Computed values

With GGA-PBEsol, we obtain for boron on the tin site in zinc-blende Sn0.5Ge0.5 (1 of 16 replaced) a lattice constant a of 6.015 Å, a mean distance from the doped site to its 4 nearest neighbours of 2.148 Å and a change in volume per atom of -4.574 %. Calculations on Cu3TaSeS3 in R3m with GGA-PBEsol yield a hole mass (harmonic mean over directions) of 0.685 m_e, a shear modulus (Hill average) of 27.52 GPa, a Young's modulus (Hill average) of 68.36 GPa, a highest zone-centre vibration of the computed cell of 411.6 cm⁻¹, an energy of mixing from Cu3TaSe4 and Cu3TaS4 in the P-43m structure of -3.183 meV/atom and a Poisson's ratio (Hill average) of 0.242. Calculations on CsCl-type TiFe (110) (slab thickness = 12.4 Å) with r²SCAN (remark: doubtful) yield a density of states within about 0.2 eV of the Fermi level of 0.580 states/eV per atom. Calculations on zinc-blende Si0.5Ge0.5 (110) (d_slab = 15.9 Å, hydrogen termination) with WC yield an electron affinity of 3.5 eV.